Calculated properties

B3LYP-D4/C-PCM with no outer waters gives aqueous-phase [Co(C2H7NO)(OH)(H2O)3]+ (octahedral, quartet, ligand bound by 1 alcohol OH and 1 amine N, protonated at coordinated alcohol O; ligand, in any protonation state: ethanolamine) a d(Co–N_amine) of 2.146 angstrom, a bond length from Co to the ligand's alcohol OH of 2.211 Å, a cobalt–hydroxide bond length of 1.955 angstrom, a shortest Co–OH2 bond length of 2.194 angstrom and a d_max(Co–OH2) of 2.211 angstrom.
B3LYP-D4/C-PCM with no outer waters gives [Co(C2H8N2)(H2O)4]3+ (solvent: water) (octahedral, singlet, ligand bound by 2 amine N; ligand, in any protonation state: ethylenediamine) a d(Co–N_amine) of 1.927 angstrom, a shortest Co–OH2 bond length of 1.930 angstrom and a d_max(Co–OH2) of 1.966 angstrom.